Calculated properties

Crystal	Symmetry	System	Method	Remark	Result
polar orthorhombic (Pca21) Hf0.5Zr0.5O2 with Mg on 3.12% of the cation sites and Ta on 6.25% of the cation sites	-	stress-free, one quasi-random Zr15Hf14Ta2MgO64 cell, uniform polarization reversal with the polar and spacer layers swapping roles	PBEsol	the same calculation in r2SCAN+rVV10 missed its lab check; another path to the same state is lower; real films switch at far lower fields	intrinsic coercive field for forward switching, from the steepest slope of the energy path 14.8 MV/cm; intrinsic coercive field for backward switching, from the steepest slope of the energy path 13.4 MV/cm
(111) surface of TiN with a full NH overlayer where the next nitrogen layer would lie	-	Zn atom (in C2H5Zn; bonded to C, and to 3 N of the surface) of the adsorbed product of the step N-H* + ZnEt2 → N-ZnEt* + C2H6, coverage 1.08 × 10¹⁴ cm⁻²	r2SCAN+rVV10	an idealized termination; the product may have lower forms	d(Zn–C) 1.95 Å; closest Zn–N contact distance to the surface 1.93 Å; maximum bond length r_max(Zn–N_surf) 2.27 Å; height relative to the topmost heavy atom of the surface before adsorption 1.3 Å
α-Al2O3	R-3c	Ca on Al's site next to Y on Al's site, in its lowest form at each charge	DD-r2SCAN	the supercell may bias an open shell's anisotropy; not checked against measurements	lowest principal value of the force dipole tensor at defect charge q = 0 (positive when it dilates the crystal) 28.0 eV; intermediate eigenvalue of the elastic dipole tensor in charge state 0 (positive for lattice expansion) 46.8 eV; P1 in the 0 charge state (elastic dipole principal values ordered P1 ≥ P2 ≥ P3, positive for dilatation of the crystal) 52.3 eV
alpha-quartz SiO2	-	S–P complex (SO–PSi), lowest formation energy configuration for each q	DD-r2SCAN	the pair may not be bound; the supercell may bias an open shell's anisotropy; not checked against measurements	slope of defect formation energy vs. (001) biaxial tensile strain, charge state +2, Fermi level at VBM 13 meV/%; dE_f/dε for uniaxial stress ∥ [100] (ε > 0 in tension, q = +2, EF = E_VBM, min. over orientations) -21 meV/%; upper limit over orientations of the formation energy vs. tensile strain slope, uniaxial stress along [100], charge +2, Fermi energy at the valence band edge 37 meV/%
amorphous In-Zn-O with In:Zn = 1:1	-	In atom (neighbours O at 2.11, 2.15, 2.26 and 2.28 Å; H at 1.76 Å; nearest metal Zn at 3.00 Å; 1.76 Å from the defect) at an O vacancy with one H 4.2 Å away (charge +1; as H on metal; the missing O was bonded to 3 In and 1 Zn; the metals nearest to the vacant site are In at 2.0 Å, In at 2.3 Å, In at 2.5 Å, Zn at 2.6 Å and Zn at 2.6 Å)	r2SCAN ΔSCF	not checked against measurements; a learned potential made the glass; without the cell's charged background, about 0.2 eV higher per unit of positive charge	In 3d core-level shift (CLS) from the mean In binding energy in the pristine film 0.02 eV
antiferrodistortive SrTiO3	-	Na–Na complex (NaSr–NaSr), charge -1, spin 1/2, about C1 symmetry, nucleus: Na with 8 O at 2.54 to 2.85 Å, part of the defect, 2.83 Å from the atom with the most spin	HSE06	this charge is never the stable one; some of the distortion may be the host's own; the isotropic part lacks core polarization	principal ²³Na hyperfine coupling constant (smallest in magnitude) -0.55 MHz; ²³Na HFC principal value Ai (middle in magnitude) -2.97 MHz; principal component of the sodium-23 hyperfine interaction with the greatest magnitude -2.98 MHz
AlAs	F-43m	pure shear stress on the (111) plane in the [-1-12] direction	PBEsol	-	shear stress based on instantaneous area at a shear strain γ of 21% 8.18 GPa; shear stress based on instantaneous area at a shear strain γ of 24.5% 9.25 GPa; shear stress based on instantaneous area at a shear strain γ of 28% 9.83 GPa
otherwise hydrogen-covered 4H-SiC(0001)	-	reaction H(g) + SiH3* → SiH2* + H2(g) (abstraction by a radical) at a surface Si atom, with an H-terminated Si neighbour, 0.98 nm² supercell	ωB97M-V//r2SCAN+rVV10 with a CCSD(T) cluster correction	not checked against measurements	E_ads before reaction (negative = bound) -0.01 eV; energy of reaction between isolated reactants and isolated products -0.80 eV
isolated Ti adatom on Rh(111) at an A step (square microfacet)	-	-	RPBE	the same calculation in r2SCAN+rVV10 missed its lab check on metal adatoms	adsorption energy at the step foot, relative to the free atom (negative = bound) -6.717 eV
H/AlN(000-1), with the reaction site excluded from the H coverage	-	reaction C2H5* → C2H5(g) (desorption of a radical) at a surface N atom, H on 3 of every 4 surface atoms, including a neighbouring N, 1.00 nm² slab cell	rev-vdW-DF2//r2SCAN+rVV10	not checked against measurements	desorption energy 3.65 eV
monoclinic HfO2(-111) with a hydroxylated surface of 2.3 μ1-OH and 2.3 bridging OH per nm², in which 3.1 OH per nm² were replaced by F	-	recoil ejection of Hf from the surface, surface-normal outward recoil, Er = 24.01 eV, Hf with 6 Hf-O / 1 Hf-F bonds to the surface, 2.01 Å below the topmost atom, lateral cell 1.31 nm², 0 K, one trajectory	r2SCAN molecular dynamics	-	ΔE_pot(t = 124.3 fs) 14.12 eV; ΔE_pot(t = 163.87 fs) 15.83 eV; ΔE_pot(t = 193.87 fs) 13.71 eV; ΔE_pot(t = 225.98 fs) 16.85 eV
amorphous In-Ga-O with In:Ga = 1:2	-	In atom (neighbours O at 2.08, 2.08, 2.11, 2.12 and 2.24 Å; nearest metal Ga at 2.91 Å; 2.49 Å from the defect) at an O vacancy (charge +2; the missing O was bonded to 2 In and 1 Ga; nearest metals Ga at 2.2 Å, In at 2.5 Å, Ga at 2.5 Å, In at 2.9 Å and In at 3.5 Å)	HSE06 ΔSCF on r2SCAN geometries	not checked against measurements; a learned potential made the glass; without the cell's charged background, about 0.2 eV higher per unit of positive charge	In 3d core-level shift (CLS) from the mean In binding energy in the pristine film -0.16 eV